DFT results

crystal, space group, case, method, remark, formation enthalpy [eV]
Ba2In5Ga3, P-4m2, "neutral Ga interstitial, 30-atom cell, from the pure elements", PET-OMAD-S (machine-learned potential), -, 1.2
BaCu4Se3, "Cmcm, no. 63", "neutral barium vacancy, vs. pure elements, 32 atoms/cell", MACE-MPA-0 (machine-learned potential), -, 3.9
NbIr2Rh, "P4/mmm, no. 123", "neutral rhodium-on-iridium antisite defect, vs. pure elements, 32 atoms/cell", mBEEF, doubtful: it includes the strain energy of another functional's geometry, 0.1
Zn4SeTe3, Pmm2, "neutral Te vacancy (site 2 of 2), 32-atom cell, from the pure elements", r2SCAN, -, 3.3
Ga4PAs3, "Cm, no. 8", "neutral arsenic-on-gallium antisite defect (site 1 of 8), vs. pure elements, 32 atoms/cell", PET-OMat-S (machine-learned potential), -, 1.8
RbMgBi, P4/nmm, "neutral Mg vacancy, 24-atom cell, from the pure elements", BLYP, doubtful: it includes the strain energy of another functional's geometry, 1.7
Si4C, "C2, no. 5", "neutral silicon vacancy (site 2 of 5), Si-rich limit, 40-atom supercell", rSCAN, doubtful: it includes the strain energy of another functional's geometry, 3.3
Ni6AuZn5, "P2/m, no. 10", "neutral zinc vacancy (next to 8 Ni and 4 Zn), vs. pure elements, 24 atoms/cell", r2SCAN, -, 2.3
Sr2YS3, "P-3m1, no. 164", "neutral xenon interstitial, vs. pure elements, 24 atoms/cell", PET-OMAD-S (machine-learned potential), -, 7.4
Ra2CdBi2, Ibam, "neutral Bi vacancy, 30-atom cell, from the pure elements", N12, doubtful: it includes the strain energy of another functional's geometry, 1.8
Mg3Sc3Rh2, P-62m, "neutral Mg vacancy, 24-atom cell, from the pure elements", HSE06, doubtful: it includes the strain energy of another functional's geometry, 1.0
Li3LaAt6, "C2, no. 5", "neutral lithium vacancy (site 2 of 3), vs. pure elements, 30 atoms/cell", HSE06, doubtful: it includes the strain energy of another functional's geometry, 3.4
Ti2Te3, "R-3, no. 148", "neutral tellurium-on-titanium antisite defect (7-fold site), Te-rich limit, 30-atom supercell", r²SCAN+SOC, doubtful: it includes the strain energy of another functional's geometry, 2.2
BaAu12, "C2/m, no. 12", "neutral helium interstitial, Au-rich limit, 26-atom supercell", PET-OMAD-S (machine-learned potential), -, 2.1
BaNbAs, P4/nmm, "neutral Ba interstitial, 48-atom cell, from the pure elements", PET-OMat-S (machine-learned potential), -, 2.2
Ru2RhAl3, P4/mmm, "neutral Ru vacancy, 24-atom cell, from the pure elements", PBEsol, -, 1.4
MgZn7O8, "R3m, no. 160", "neutral oxygen vacancy (site 4 of 8), vs. pure elements, 48 atoms/cell", r2SCAN, -, 4.1
HfPd5Al, "P4/mmm, no. 123", "neutral hafnium-on-aluminum antisite defect, vs. pure elements, 56 atoms/cell", PET-MAD-S 1.6 (machine-learned potential), -, 1.4
VTaO4, "I-4m2, no. 119", "neutral oxygen vacancy (next to 1 Ta and 2 V), vs. pure elements, 30 atoms/cell", PBEsol, -, 5.3
InCoTiSe3, "P21/m, no. 11", "neutral indium vacancy, vs. pure elements, 36 atoms/cell", PET-OMat-S (machine-learned potential), -, 0.1
In2GaAlP4, "Pc, no. 7", "neutral indium-on-aluminum antisite defect, vs. pure elements, 32 atoms/cell", PBEsol+D3(BJ), doubtful: it includes the strain energy of another functional's geometry, 0.5
Sn2BiSbSe5, "Cm, no. 8", "neutral selenium vacancy (site 4 of 5), vs. pure elements, 36 atoms/cell", optB88-vdW, doubtful: it includes the strain energy of another functional's geometry, 1.6
GaB4P4Sb, "Imm2, no. 44", "neutral boron vacancy (site 3 of 4), vs. pure elements, 50 atoms/cell", MACE-MPA-0 (machine-learned potential), -, 2.0
MnPd6Bi, P4/mmm, "neutral Bi vacancy, 32-atom cell, from the pure elements", r²SCAN+rVV10, doubtful: it includes the strain energy of another functional's geometry, 2.8
Cd5ZnS3Se3, P3m1, "neutral Cd vacancy (site 1 of 5), 36-atom cell, from the pure elements", SevenNet-0 (machine-learned potential), -, 3.2
Ti2Ru3RhAl2, Pmm2, "neutral Ti-on-Ru antisite (next to 2 Al and 6 Ti), 32-atom cell, from the pure elements", HSE06, doubtful: it includes the strain energy of another functional's geometry, 2.2
LaY2Fe9, "R-3m, no. 166", "neutral iron vacancy (site 1 of 3), vs. pure elements, 36 atoms/cell", PET-OMat-S (machine-learned potential), -, 2.0
CaRh3GaGe, "P-6m2, no. 187", "neutral gallium-on-germanium antisite defect, vs. pure elements, 36 atoms/cell", HSE06, doubtful: it includes the strain energy of another functional's geometry, 0.3
WMo2VSe8, P3m1, "neutral Se vacancy (site 5 of 8), 36-atom cell, from the pure elements", HSE06, doubtful: it includes the strain energy of another functional's geometry, 3.1
Rh2NiAl4, R-3m, "neutral Ni interstitial, 28-atom cell, from the pure elements", MACE-MPA-0 (machine-learned potential), -, -1.2
AgCu5P, "P4/mmm, no. 123", "neutral silver-on-copper antisite defect (12-fold site), vs. pure elements, 28 atoms/cell", r2SCAN, -, 0.2
NbV2C2, "R-3m, no. 166", "neutral vanadium vacancy, vs. pure elements, 35 atoms/cell", PBEsol, -, 4.2